Crystal	Case	Functional	Remark	Result
amorphous Ga-Zn mixed oxide with a molar Ga-to-Zn ratio of 5:1	O atom (bonded to 2 Ga and 1 Zn; to 2 Ga and 2 Zn without the defect; 2.84 Å from the defect) at an O vacancy (charge +2; the missing O was bonded to 3 Ga; nearest metals Ga at 2.0 Å, Ga at 2.1 Å, Ga at 2.7 Å, Ga at 2.7 Å and Zn at 3.2 Å)	LAK on r2SCAN geometries	such values missed their lab check; a learned potential made the glass	C_Q(¹⁷O) -4.66 MHz
amorphous indium gallium zinc oxide with an atomic ratio of In:Ga:Zn = 3:2:1	O atom (bonded to 2 In and 1 Ga; 3.61 Å from the defect) at interstitial H (charge -1; as H on metal; nearest metals Zn at 1.8 Å, In at 1.8 Å, In at 2.7 Å, Zn at 3.3 Å and Zn at 3.3 Å)	HSE06 on r2SCAN geometries	such values missed their lab check; a learned potential made the glass; usually not the lowest form at this charge	C_Q(¹⁷O) 5.60 MHz
amorphous Ga2O3 (a-Ga2O3)	O atom (bonded to 3 Ga; 3.83 Å from the defect) at an O vacancy (charge 0; the missing O was bonded to 3 Ga; nearest metals Ga at 1.4 Å, Ga at 1.7 Å, Ga at 2.5 Å, Ga at 3.3 Å and Ga at 3.4 Å)	HSE06 on r2SCAN geometries	such values missed their lab check; a learned potential made the glass	C_Q(¹⁷O) 4.84 MHz
amorphous Ga-Zn mixed oxide with a molar Ga-to-Zn ratio of 2:1	O atom (bonded to 3 Ga; 2.93 Å from the defect) at an O vacancy holding two H (charge +2; as one H on metal and a hydroxyl; the missing O was bonded to 2 Ga and 1 Zn; nearest metals Ga at 1.8 Å, Ga at 1.9 Å, Zn at 3.2 Å, Ga at 3.4 Å and Ga at 3.5 Å)	r2SCAN	such values missed their lab check; a learned potential made the glass	C_Q(¹⁷O) 5.03 MHz; asymmetry ηQ of the quadrupole coupling tensor 0.09
amorphous In-Zn mixed oxide with a molar In-to-Zn ratio of 1:1	O atom (bonded to 2 In and 2 Zn at 1.93 to 2.27 Å), defect-free, quenched sample 7	LAK on r2SCAN geometries	such values missed their lab check; a learned potential made the glass	C_Q(¹⁷O) 2.43 MHz
amorphous In-Zn oxide (In:Zn = 1:3)	O atom (bonded to 1 In and 3 Zn; 3.85 Å from the defect) at interstitial H (charge -1; as H on metal; nearest metals Zn at 1.6 Å, Zn at 1.7 Å, Zn at 2.8 Å, Zn at 3.1 Å and Zn at 3.2 Å)	HSE06 on r2SCAN geometries	such values missed their lab check; a learned potential made the glass; usually not the lowest form at this charge; includes a lasting rearrangement of the glass	C_Q(¹⁷O) 2.11 MHz
amorphous In-Zn mixed oxide with a molar In-to-Zn ratio of 2:1	O atom (bonded to 2 In and 1 Zn at 1.94 to 2.10 Å), defect-free, quenched sample 3	r2SCAN with semicore states	such values missed their lab check; a learned potential made the glass	C_Q(¹⁷O) 5.09 MHz
amorphous Ga-Zn oxide (Ga:Zn = 1:2)	O atom (bonded to 1 Ga and 3 Zn; 3.37 Å from the defect) at interstitial H (charge -1; as a hydroxyl; nearest metals Ga at 2.3 Å, Zn at 2.4 Å, Zn at 2.6 Å, Zn at 2.7 Å and Zn at 3.0 Å)	LAK on r2SCAN geometries	such values missed their lab check; a learned potential made the glass; metals trap two of the electrons, and in HSE06 such forms are almost never as stable as charge +1; includes a lasting rearrangement of the glass	C_Q(¹⁷O) -3.15 MHz
amorphous In-Zn oxide (In:Zn = 1:5)	O atom (bonded to 4 Zn; 3.88 Å from the defect) at interstitial H (charge -1; as a hydroxyl; nearest metals Zn at 2.4 Å, Zn at 2.4 Å, In at 2.6 Å, Zn at 2.7 Å and In at 2.9 Å)	LAK on r2SCAN geometries	such values missed their lab check; a learned potential made the glass; it may ionize in a larger cell; metals trap two of the electrons, and in HSE06 such forms are almost never as stable as charge +1	C_Q(¹⁷O) 2.01 MHz
amorphous In-Ga mixed oxide with a molar In-to-Ga ratio of 1:2	O atom (bonded to 3 Ga; 2.79 Å from the defect) at an O vacancy holding one H (charge -1; as H on metal; the missing O was bonded to 1 In and 3 Ga; nearest metals Ga at 1.7 Å, Ga at 1.9 Å, Ga at 2.2 Å, In at 2.5 Å and Ga at 3.4 Å)	LAK on r2SCAN geometries	such values missed their lab check; a learned potential made the glass; it may ionize in a larger cell; metals trap two of the electrons, and in HSE06 such forms are almost never as stable as charge +1	C_Q(¹⁷O) -4.79 MHz
amorphous Ga-Zn mixed oxide with a molar Ga-to-Zn ratio of 1:5	O atom (bonded to 1 Ga and 3 Zn; 3.64 Å from the defect) at interstitial H (charge +1; as a hydroxyl; nearest metals Ga at 2.5 Å, Zn at 2.6 Å, Zn at 2.9 Å, Zn at 2.9 Å and Zn at 3.0 Å)	LAK on r2SCAN geometries	such values missed their lab check; a learned potential made the glass	C_Q(¹⁷O) 4.95 MHz
amorphous indium gallium zinc oxide with an atomic ratio of In:Ga:Zn = 10:1:1	O atom (bonded to 4 In at 2.07 to 2.27 Å), defect-free, quenched sample 7	r2SCAN with semicore states	such values missed their lab check; a learned potential made the glass	C_Q(¹⁷O) 2.17 MHz
amorphous indium gallium zinc oxide with an atomic ratio of In:Ga:Zn = 1:4:1	O atom (bonded to 1 In and 2 Ga at 1.82 to 2.17 Å), defect-free, quenched sample 3	LAK on r2SCAN geometries	such values missed their lab check; a learned potential made the glass	C_Q(¹⁷O) 4.00 MHz
amorphous In-Ga mixed oxide with a molar In-to-Ga ratio of 2:1	O atom (bonded to 2 In and 1 Ga at 1.86 to 2.07 Å), defect-free, quenched sample 3	r2SCAN with semicore states	such values missed their lab check; a learned potential made the glass	C_Q(¹⁷O) 5.23 MHz
amorphous indium gallium zinc oxide with an atomic ratio of In:Ga:Zn = 1:2:1	O atom (bonded to 1 In, 1 Ga and 1 Zn; 3.60 Å from the defect) at interstitial H (charge -1; as a hydroxyl; nearest metals In at 2.7 Å, In at 2.9 Å, Ga at 3.1 Å, Ga at 3.2 Å and In at 3.2 Å)	LAK on r2SCAN geometries	such values missed their lab check; a learned potential made the glass; metals trap two of the electrons, and in HSE06 such forms are almost never as stable as charge +1; includes a lasting rearrangement of the glass	C_Q(¹⁷O) 5.05 MHz
amorphous In2O3	O atom (bonded to 3 In at 2.04 to 2.17 Å) (the higher in coupling of 2 such), defect-free, quenched sample 7	LAK on r2SCAN geometries	such values missed their lab check; a learned potential made the glass	C_Q(¹⁷O) 5.09 MHz
amorphous indium gallium zinc oxide with an atomic ratio of In:Ga:Zn = 1:3:2	O atom (bonded to 1 In, 1 Ga and 1 Zn; 2.67 Å from the defect) at an O vacancy holding one H (charge -1; as H on metal; the missing O was bonded to 2 Ga and 1 Zn; nearest metals Ga at 1.5 Å, Ga at 1.7 Å, Zn at 2.3 Å, Ga at 3.2 Å and Ga at 3.3 Å)	r2SCAN	such values missed their lab check; a learned potential made the glass; metals trap two of the electrons, and in HSE06 such forms are almost never as stable as charge +1	C_Q(¹⁷O) 6.00 MHz; asymmetry ηQ of the quadrupole coupling tensor 0.39
amorphous In-Ga-Zn oxide (In:Ga:Zn = 1:1:2)	O atom (bonded to 2 Ga and 1 Zn; 2.76 Å from the defect) at an O vacancy holding one H (charge -1; as H on metal; the missing O was bonded to 1 Ga and 2 Zn; nearest metals Zn at 1.6 Å, Ga at 1.7 Å, Zn at 2.1 Å, Zn at 3.2 Å and Ga at 3.3 Å)	LAK on r2SCAN geometries	such values missed their lab check; a learned potential made the glass; it may ionize in a larger cell; metals trap two of the electrons, and in HSE06 such forms are almost never as stable as charge +1	C_Q(¹⁷O) 4.10 MHz
amorphous InGaZnO4 (cooled at 3 K/ps)	O atom (bonded to 1 In and 3 Zn at 1.96 to 2.21 Å), defect-free, quenched sample 6	LAK on r2SCAN geometries	such values missed their lab check; a learned potential made the glass	C_Q(¹⁷O) 3.30 MHz
amorphous In-Zn mixed oxide with a molar In-to-Zn ratio of 1:2	O atom (neighbours Zn at 1.86 Å (which has 4 O), Zn at 1.98 Å (3 O), In at 2.07 Å (5 O); 2.67 Å from the defect) at interstitial H (charge -1; as H on metal; nearest metals Zn at 1.6 Å, In at 2.2 Å, Zn at 2.4 Å, Zn at 3.1 Å and In at 3.3 Å)	HSE06 on r2SCAN geometries	such values missed their lab check; a learned potential made the glass; usually not the lowest form at this charge	C_Q(¹⁷O) 3.92 MHz; asymmetry ηQ of the quadrupole coupling tensor 0.38
amorphous Ga-Zn mixed oxide with a molar Ga-to-Zn ratio of 1:1	O atom (bonded to 2 Ga and 1 Zn at 1.83 to 2.06 Å), defect-free, quenched sample 6	r2SCAN with semicore states	such values missed their lab check; a learned potential made the glass	C_Q(¹⁷O) 5.25 MHz
amorphous indium gallium zinc oxide with an atomic ratio of In:Ga:Zn = 2:3:1	O atom (bonded to 1 In, 2 Ga and 1 Zn; 3.98 Å from the defect) at an O vacancy (charge +2; the missing O was bonded to 4 In; nearest metals In at 2.0 Å, In at 2.3 Å, In at 2.3 Å, In at 2.4 Å and Ga at 3.8 Å)	LAK on r2SCAN geometries	such values missed their lab check; a learned potential made the glass; includes a lasting rearrangement of the glass	C_Q(¹⁷O) 3.03 MHz
amorphous indium gallium zinc oxide with an atomic ratio of In:Ga:Zn = 5:1:3	O atom (neighbours Zn at 1.95 Å (which has 3 O), In at 2.10 Å (5 O), In at 2.28 Å (6 O), In at 2.32 Å (5 O); 2.02 Å from the defect) at an O vacancy holding one H (charge +1; as H on metal; the missing O was bonded to 2 In and 2 Zn; nearest metals Zn at 1.9 Å, Zn at 2.0 Å, In at 2.2 Å, In at 2.4 Å and Ga at 3.3 Å)	LAK on r2SCAN geometries	such values missed their lab check; a learned potential made the glass	C_Q(¹⁷O) -2.56 MHz; asymmetry ηQ of the quadrupole coupling tensor 0.01
amorphous In-Ga mixed oxide with a molar In-to-Ga ratio of 1:1	O atom (bonded to 2 In and 2 Ga at 1.85 to 2.49 Å), defect-free, quenched sample 7	LAK on r2SCAN geometries	such values missed their lab check; a learned potential made the glass	C_Q(¹⁷O) 3.19 MHz